TaNbN (space group P31m), neutral interstitial hydrogen, calculated in a cell of 27 atoms; PBE; density of states N(E) averaged over approximately E_F ± 0.4 eV 0.418 states/eV per atom
In2Al3P5(100) surface (space group Imm2), 6.0 Å thick film; PBE; calculated E_g 0.52 eV
alpha-quartz germania(0001) surface (space group P3221), 7.6 Å thick film; LDA; ionization potential (IP) 8.54 eV
HfTiGe2Si2 (space group F222); PBEsol; density of states N(E) averaged over approximately E_F ± 0.2 eV 0.349 states/eV per atom